DFT results

Cs₂PbTe₂ (Ibam)
functional: hybrid DFT (HSE06)
calculated E_gap: 2.1 eV

Co2SiGe (P21)
functional: HISS
calculated E_gap: 0.0 eV

Xe (P6₃/mmc), -3.6% biaxial strain parallel to (0001)
functional: HSE06+D3
calculated E_gap: 7.3 eV
experiment: unstrained Xe (solid, Fm-3m): band gap = 9.33 eV

MnSe (P-3m1), +2% biaxial strain parallel to (0001)
functional: hybrid DFT (HSE06)
calculated E_gap: 2.7 eV
experiment: unstrained MnSe (NaCl type, Fm-3m): band gap = 2.5 eV